{"compound": "monoclinic hafnium dioxide", "space_group": "P21/c", "system": "Cu_{i}–Ba_{Hf}, charge 0, spin 1/2, about C1 symmetry, nucleus: O with 1 Cu at 1.93 Å and 3 Hf at 2.13 to 2.21 Å, 1.93 Å from the atom with the most spin", "method": "DFT-HSE06", "net p spin on the atom (in its PAW sphere) [electrons]": 0.082}
{"compound": "corundum (aluminium oxide)", "system": "Pt_{Al}, charge -2, spin 1/2, about C1 symmetry, nucleus: O with 3 Al at 1.76 to 1.89 Å and 1 Pt at 2.02 Å, 2.02 Å from the atom with the most spin", "method": "DFT-HSE06", "remark": "this charge is never the stable one", "net p spin on the atom (in its PAW sphere) [electrons]": 0.021}